## Cr5 Mn1 S8 (No. 119)
r2SCAN results
remark: the magnetic order is undecided
largest site-resolved magnetic moment: 4.08 Bohr magnetons
J_s: 0.50 T
energy by which FM order is favored over the best competing order: 0.0 meV per magnetic atom

## Er1 I1 S1 (No. 59)
rev-vdW-DF2 results
cell volume per atom: 33.0 Å3/atom

## Ba2 Co4 La2 O11 (No. 47)
r2SCAN results
largest site-resolved magnetic moment: 2.71 Bohr magnetons
J_s: 0.00 T
energy by which FM order is favored over the best competing order: -119 meV per magnetic atom

## Li3 Mg2 N3 Zn1 (No. 44)
HSE06 results
theoretical smallest valence-to-conduction band separation at the same k-point: 3.01 eV

## Cu2CrO5 (I41/a)
r²SCAN+U results
cell volume per atom: 11.4 Å3/atom

## β-SeO2 (No. 26)
HSE06 results
theoretical band gap: 5.20 eV

## Co1 Fe3 Li4 O8 (No. 1)
r²SCAN+U results
cell volume per atom: 11.0 Å3/atom

## B8 BeSe
derived from diffusion Monte Carlo on cohesion (with LDA's fixed nodes, against r²SCAN) results
cohesive-energy reduction from diffusion quantum Monte Carlo: 0.17 eV per atom

## MnTh3Sb2N3 (P4/nmm)
r2SCAN results
magnetic moment per atom: 0.00 Bohr magnetons per atom

## Cl1 Hf3 N3 Se1 (No. 160)
r²SCAN+rVV10 results
theoretical density: 9.19 g/cm^3
energy above the convex hull of competing phases: 6 meV atom⁻¹
cohesive energy per atom: 6.85 eV per atom

## Cl6 Cr2 Cs1 Rb1 (No. 123)
r²SCAN+rVV10 results
cell volume per atom: 24.6 Å3/atom

## Ge1 Ta2 Te4 (No. 14)
r2SCAN results
theoretical band gap: 0.00 eV